Calculated properties

When Ba2 F6 Ni1 (P-3m1, trigonal) is calculated with WC, the formation enthalpy is -3.12 eV atom⁻¹.
We ran HSE06 on the (110) surface of Ti4IrRh (P4/mmm) (8.6 Å film) (remark: doubtful: it includes the strain energy of another functional's geometry) and found that its E_surf is 2.38 J/m².
When K2 Mo1 O2 S2(001) surface (C2/c, monoclinic) (8.2 Å film) is calculated with WC, the calculated minimum vertical band gap is 2.568 eV.
When Co1 Fe4 Mn2 Ni5 (Pmm2, orthorhombic) is calculated with HSE03, the calculated VBM–CBM gap is 0.00 eV.